DFT results

| crystal | case | method | remark | Ti 2p3/2 binding energy (referenced to the Fermi level, calibrated to one measured line) [eV] |
|---|---|---|---|---|
| bare TiN (100) substrate | surface Ti atom (bonded to 5 N, and to Cl of the adsorbate; 0.1 Å below the adsorbate-free surface's top heavy atom; one of 2 alike) beside reacted SiH2Cl2 (split into ClH2Si (on Ti) and Cl (on Ti)), coverage 0.86 × 10¹⁴ cm⁻² | r²SCAN ΔSCF on r²SCAN+rVV10 geometries | its lab check passed, but had no case like this; its calibration, in a metal, may not carry over; other products may be lower | 454.97 |
| pristine (001) facet of C54-type TiSi$_{2}$ | surface Ti atom (bonded to 8 Si, and to Cl of the adsorbate; level with the adsorbate-free surface's top heavy atom; one of 3 alike) beside intact adsorbed Si2Cl6, coverage 0.64 × 10¹⁴ cm⁻² | PBEsol ΔSCF on r²SCAN+rVV10 geometries | its lab check passed, but had no case like this; the thin slab distorts; the surface is metastable, as it has a lower form; partly dissociated, with a bond stretched by over 18%; its calibration, in a metal, may not carry over; at best metastable, as a reacted form is lower; a bond of the surface opens | 453.90 |